{"formula": "wurtzite aluminum nitride", "case": "pair made of interstitial N and Sc substituting for Al (N_{i}–Sc_{Al}), charge +1, spin 1, about Cs symmetry, nucleus: N with 1 N at 1.26 Å, 1 Al at 1.83 Å and 1 Sc at 2.14 Å, part of the defect and with the most spin", "xc": "r2SCAN on HSE06 geometries", "remark": "in a test radical the isotropic part was over 25% off the all-electron value", "isotropic ¹⁴N hyperfine coupling a [MHz]": 23.8, "axial ¹⁴N hyperfine coupling b (A∥ = a + 2b) [MHz]": -12.8}